Task: estimate the r2SCAN on HSE06 geometries result for the Ge–Nb complex (Ge_Zr–Nb_Zr) in monoclinic zirconium oxide (charge -2, spin 1/2, about C1 symmetry, nucleus: O with 1 Ge at 1.98 Å, 1 Nb at 2.00 Å and 1 Zr at 2.05 Å, 2.0 Å from the atom with the most spin).
Answer: ¹⁷O quadrupolar coupling constant CQ 1.31 MHz and N↑ − N↓ in the atom's Voronoi cell 0.004 electrons

Task: estimate the r2SCAN on HSE06 geometries result for the Sc–Ti complex (Sc_Mg–Ti_Mg) in magnesium monoxide (charge 0, spin 3/2, about C2v symmetry, nucleus: O with 5 Mg at 2.09 to 2.12 Å and 1 Sc at 2.22 Å, 4.59 Å from the atom with the most spin, mean of 2 alike).
Answer: ¹⁷O quadrupolar coupling constant CQ -0.23 MHz and N↑ − N↓ in the atom's Voronoi cell 0.013 electrons

Task: estimate the r2SCAN on HSE06 geometries result for La on Al's site next to Si on Al's site in α-Al2O3 (space group R-3c) (charge 0, spin 1/2, about C1 symmetry, nucleus: O with 1 Si at 1.72 Å and 3 Al at 1.92 to 2.09 Å, 1.72 Å from the atom with the most spin) (remark: this charge is never the stable one; the sign means little, as η is near 1).
Answer: ¹⁷O quadrupolar coupling constant CQ 2.99 MHz

Task: estimate the r2SCAN on HSE06 geometries result for Cd on Hf's site in monoclinic HfO2 (space group P21/c) (charge -1, spin 1/2, about C1 symmetry, nucleus: O with 3 Hf at 2.13 to 2.20 Å and 1 Cd at 2.35 Å, 2.67 Å from the atom with the most spin) (remark: this charge is never the stable one).
Answer: ¹⁷O quadrupolar coupling constant CQ -0.89 MHz and N↑ − N↓ in the atom's Voronoi cell 0.034 electrons